Calculated properties

* hexagonal Au3Co2Ti3 in P-62m: r2SCAN lattice constant a 6.836 Å, lattice constant c 2.946 Å
* D022 Pt3V in I4/mmm, Fe_{Pt} (site 2 of 2), 1 in 24: PBEsol+DMFT largest lasting moment of a d shell in the paramagnet 2.435 μB, largest instantaneous moment of a d shell 2.707 μB
* trigonal Hf6GeAs2 in P31m: r²SCAN+D3(BJ) density of states within about 0.4 eV of the Fermi level 0.387 states/eV per atom
* FrKCl2 in R-3m, neutral K interstitial, 28-atom cell, from the pure elements: PBEsol (remark: doubtful) formation energy 1.8 eV
* tetragonal Al5Y4La in P4/mmm, (101) surface, 10.6 Å film: r²SCAN+SOC work function 3.4 eV
* ZrMo6P4 in P-6m2: r2SCAN density of states within about 0.4 eV of the Fermi level 0.650 states/eV per atom
* triclinic MgSb2P2O10 in P1, C_{P} (site 1 of 2), 1 in 6: HSE06 lattice constant a 5.543 Å, lattice constant b 5.328 Å, lattice constant c 7.629 Å, mean distance from the doped site to its 4 nearest neighbours 1.638 Å, change in volume per atom -5.128 %
* monoclinic Ni2WTiSi2 in P2_1/m, (010) surface, 9.0 Å film: optB86b-vdW (remark: doubtful: it includes the strain energy of another functional's geometry) surface energy 2.8 J/m2